Simulation summary

r2SCAN+D3(BJ) predicts that 2H-tungsten(IV) selenide [P6<sub>3</sub>/mmc, #194] ([1-100]–[11-20] shear strain: +2.25%) has a lowest optical phonon frequency at Γ (imaginary shown as negative) of 22.05 cm-1.